| compound | system | functional | remark | binding energy (positive if bound) relative to 2 separate atoms of interstitial H 7.0 Å into the 4H-SiC (Fermi level at the VBM of 4H-SiC) [eV] |
|---|---|---|---|---|
| a Si vacancy with added 2 H near the interface of SiO2 on the polar faces of 4H-SiC | 0.7 Å into the 4H-SiC from interface 1, the Si face, (0001), of 4H-SiC against SiO2 | HSE06 hybrid DFT | one site in one model; the defect moves or rebonds away from this site; includes a wider rearrangement of the stack; the passivant doesn't stay bonded at the defect; its depth differs with its charge; not checked against measurements | 1.16 |